| compound | symmetry | case | theory | remark | result |
|---|---|---|---|---|---|
| Pt₅P₂ | C2/c, monoclinic | r2SCAN-optimized geometry with lattice parameters b < c < a | r²SCAN + Boltzmann transport with a constant mean free path | this method missed its lab check; a component's sign depends on the scattering that is assumed; the bands' parts of the mean Hall coefficient nearly cancel, so unequal scattering could change even its sign | orientationally averaged weak-field ordinary Hall coefficient at 295 K 0.598 ×10⁻¹⁰ m³/C |
| Zr₂Ga₃ | Fdd2, orthorhombic | r²SCAN meta-GGA geometry, axes labelled b, a, c from longest to shortest | PBEsol + Boltzmann transport with a constant relaxation time | the same calculation in r2SCAN missed its lab check on Hall coefficients for a constant mean free path | weak-field ordinary Hall coefficient at 295 K with the magnetic field along the a axis 2.24 ×10⁻¹⁰ m³/C; ordinary low-field Hall coefficient R_H for B ∥ b at 295 K (negative for electrons) 0.456 ×10⁻¹⁰ m³/C; weak-field ordinary Hall constant at 295 K for a c-axis field (positive if hole-like) 6.08 ×10⁻¹⁰ m³/C; orientationally averaged weak-field ordinary Hall coefficient at 295 K 2.92 ×10⁻¹⁰ m³/C |